First-principles data

rev-vdW-DF2//r2SCAN+rVV10 gives the reaction Hf(NMe2)4 → HfC8H24N4(H)* (in which the surface's O-H bond parts, with what it took from the surface in brackets; Hf(NMe2)4 = tetrakis(dimethylamido)hafnium) at a full inhibitor layer of butyl(dimethylamino)dimethylsilane (bound by SiMe2(nBu)(NMe2) + H* → SiC6H15* + C2H7N; 2.5 per nm²) on amorphous HfO2 surface with an OH density of 6.7 nm⁻² (1.19 nm² of surface per supercell) (remark: not checked against measurements; a product has no bond to the surface, and might desorb; one patch of a glass that a learned potential made) a reaction energy from the separated reactants to the adsorbed products of 0.01 eV.